Compound, Space group, Method, Result
zirconium oxide Zr₂O₃, No. 115, isotropic Eliashberg theory in r2SCAN, superconducting temperature by isotropic Eliashberg theory 0.2 K
Mo₅Si₃C Nowotny phase, -, DFT-r2SCAN, net magnetic moment 0.00 μB/atom